{"formula": "CaIrSn₃", "sg": "No. 107", "case": "neutral hydrogen interstitial defect, 25-atom supercell, referenced to the pure elements", "xc": "HSE", "remark": "doubtful: it includes the strain energy of another functional's geometry", "formation energy E_f [eV]": -0.11}
{"formula": "ZrTa2MoS8", "sg": "Pmm2", "case": "neutral Mo-on-Ta antisite (site 1 of 2), 24-atom cell, from the pure elements", "xc": "rVV10", "formation energy E_f [eV]": 0.93}
{"formula": "Au₁₀CaPd₂", "sg": "No. 2", "case": "neutral interstitial palladium, 26-atom supercell, referenced to the pure elements", "xc": "HSE", "remark": "doubtful: it includes the strain energy of another functional's geometry", "formation energy E_f [eV]": 0.75}
{"formula": "Cr₂O₈PbTl₂", "sg": "No. 166", "case": "neutral vacancy on the oxygen sublattice (site 1 of 2), 26-atom supercell, referenced to the pure elements", "xc": "HSE", "remark": "doubtful: it includes the strain energy of another functional's geometry", "formation energy E_f [eV]": 3.05}
{"formula": "La₄Pt₃Zn", "sg": "No. 25", "case": "neutral vacancy on the lanthanum sublattice (next to 3 Pt and 4 Zn), 32-atom supercell, referenced to the pure elements", "xc": "PET-OMat-S (machine-learned potential)", "formation energy E_f [eV]": 2.19}
{"formula": "Cd₂MgTe₆Zn₃", "sg": "No. 25", "case": "neutral cadmium on the tellurium site (site 3 of 6), 24-atom supercell, referenced to the pure elements", "xc": "HSE", "remark": "doubtful: it includes the strain energy of another functional's geometry", "formation energy E_f [eV]": 3.88}
{"formula": "La₂ScZn", "sg": "No. 99", "case": "neutral hydrogen interstitial defect, 32-atom supercell, referenced to the pure elements", "xc": "r²SCAN", "formation energy E_f [eV]": -0.91}
{"formula": "Pd₃Pt₃Zn", "sg": "No. 176", "case": "neutral vacancy on the platinum sublattice, 28-atom supercell, referenced to the pure elements", "xc": "r²SCAN", "formation energy E_f [eV]": 0.91}
{"formula": "ordered W₀.₅Mo₁.₅CuAl₅", "sg": "No. 65", "case": "neutral vacancy on the copper sublattice, 32-atom supercell, referenced to the pure elements", "xc": "HSE", "remark": "doubtful: it includes the strain energy of another functional's geometry", "formation energy E_f [eV]": 1.63}
{"formula": "F₆IrNa₂", "sg": "No. 162", "case": "neutral vacancy on the fluorine sublattice, 27-atom supercell, referenced to the pure elements", "xc": "r2SCAN+D3(BJ)-ATM", "formation energy E_f [eV]": 4.37}
{"formula": "Ge₂IrNiSi₂", "sg": "No. 166", "case": "neutral silicon on the iridium site, 24-atom supercell, referenced to the pure elements", "xc": "GGA-PBEsol", "formation energy E_f [eV]": 1.69}
{"formula": "C₃N₃V₂Zr₄", "sg": "No. 156", "case": "neutral vacancy on the carbon sublattice (site 2 of 3), 36-atom supercell, referenced to the pure elements", "xc": "TM", "remark": "doubtful: it includes the strain energy of another functional's geometry", "formation energy E_f [eV]": 1.48}
{"formula": "ordered SrMg₀.₂₅Zn₀.₇₅", "sg": "No. 25", "case": "neutral vacancy on the zinc sublattice (7-fold site), 32-atom supercell, referenced to the pure elements", "xc": "vdW-DF2", "remark": "doubtful: it includes the strain energy of another functional's geometry", "formation energy E_f [eV]": 1.13}
{"formula": "AgPt₅", "sg": "No. 123", "case": "neutral vacancy on the platinum sublattice (site 1 of 3), in the platinum-rich limit, using a cell of 24 atoms", "xc": "GGA-PBEsol", "formation energy E_f [eV]": 0.72}
{"formula": "Ba₃In₄Ir₄", "sg": "No. 121", "case": "neutral vacancy on the iridium sublattice, 33-atom supercell, referenced to the pure elements", "xc": "r²SCAN", "formation energy E_f [eV]": 0.91}
{"formula": "Ga₂O₃", "sg": "No. 194", "case": "neutral vacancy on the oxygen sublattice (4-fold site), in the oxygen-rich limit, using a cell of 40 atoms", "xc": "HSE", "formation energy E_f [eV]": 4.62}
{"formula": "LiNb₃O₈", "sg": "No. 1", "case": "neutral vacancy on the oxygen sublattice (site 4 of 8), 36-atom supercell, referenced to the pure elements", "xc": "MACE-MPA-0 (machine-learned potential)", "formation energy E_f [eV]": 3.90}
{"formula": "Al₆As₅Sb", "sg": "No. 25", "case": "neutral antimony on the arsenic site (site 2 of 3), 72-atom supercell, referenced to the pure elements", "xc": "r2SCAN+D3(BJ)", "formation energy E_f [eV]": 0.97}
{"formula": "Sr8Rh5", "sg": "Pm-3m", "case": "neutral Rh vacancy (site 3 of 3), 26-atom cell, Sr-rich", "xc": "PET-MAD-S 1.6 (machine-learned potential)", "formation energy E_f [eV]": 0.17}
{"formula": "Ga₂In₂O₈Sn", "sg": "No. 12", "case": "neutral indium on the gallium site, 39-atom supercell, referenced to the pure elements", "xc": "SevenNet-0 (machine-learned potential)", "remark": "doubtful: it relaxed to a cell whose proportions differ from the given one's by over 8%", "formation energy E_f [eV]": 0.66}
{"formula": "Hf₂NbO₈Sc", "sg": "No. 82", "case": "neutral scandium on the hafnium site (8-fold site), 24-atom supercell, referenced to the pure elements", "xc": "BEEF-vdW", "remark": "doubtful: it includes the strain energy of another functional's geometry", "formation energy E_f [eV]": 2.68}
{"formula": "Sc2Hf2N3", "sg": "P-1", "case": "neutral Hf vacancy, 28-atom cell, from the pure elements", "xc": "GGA-PBEsol", "formation energy E_f [eV]": 4.07}
{"formula": "ordered Mg₀.₅Zn₀.₅O", "sg": "No. 25", "case": "neutral vacancy on the oxygen sublattice (site 2 of 6), 32-atom supercell, referenced to the pure elements", "xc": "HSE", "remark": "doubtful: it includes the strain energy of another functional's geometry", "formation energy E_f [eV]": 4.50}
{"formula": "Cu6NbWTe8", "sg": "P-4m2", "case": "neutral Te interstitial, 32-atom cell, from the pure elements", "xc": "BEEF-vdW", "remark": "doubtful: it includes the strain energy of another functional's geometry", "formation energy E_f [eV]": 2.35}
{"formula": "SnTa₃V₄", "sg": "No. 123", "case": "neutral vanadium on the tantalum site (site 1 of 3), 32-atom supercell, referenced to the pure elements", "xc": "GGA-PBEsol", "formation energy E_f [eV]": 0.12}
{"formula": "LiSr2AgO4", "sg": "P4/mmm", "case": "neutral O interstitial, 32-atom cell, from the pure elements", "xc": "r2SCAN+D3(BJ)-ATM", "formation energy E_f [eV]": 0.80}
{"formula": "BiSc₂Te", "sg": "No. 160", "case": "neutral carbon interstitial defect, 28-atom supercell, referenced to the pure elements", "xc": "r2SCAN+SOC", "remark": "doubtful: it includes the strain energy of another functional's geometry", "formation energy E_f [eV]": 1.34}
{"formula": "K₂S₄SbY", "sg": "No. 10", "case": "neutral yttrium on the potassium site (site 1 of 2), 32-atom supercell, referenced to the pure elements", "xc": "PET-OMat-S (machine-learned potential)", "formation energy E_f [eV]": -0.10}
{"formula": "BaP₂Pd₈", "sg": "No. 12", "case": "neutral vacancy on the palladium sublattice (site 3 of 4), 33-atom supercell, referenced to the pure elements", "xc": "rev-vdW-DF2", "remark": "doubtful: it includes the strain energy of another functional's geometry", "formation energy E_f [eV]": 1.37}
{"formula": "NiO₆Pb₂Pt", "sg": "No. 146", "case": "neutral vacancy on the platinum sublattice, 40-atom supercell, referenced to the pure elements", "xc": "HSE", "remark": "not the ground state; doubtful: it includes the strain energy of another functional's geometry", "formation energy E_f [eV]": 2.35}
{"formula": "BaYF5", "sg": "P4/mmm", "case": "neutral Y vacancy, 28-atom cell, from the pure elements", "xc": "SOGGA", "remark": "doubtful: it includes the strain energy of another functional's geometry", "formation energy E_f [eV]": 18.66}
{"formula": "Ga₂PdPt₃Y₂", "sg": "No. 156", "case": "neutral interstitial gallium, 32-atom supercell, referenced to the pure elements", "xc": "MACE-MPA-0 (machine-learned potential)", "formation energy E_f [eV]": 0.07}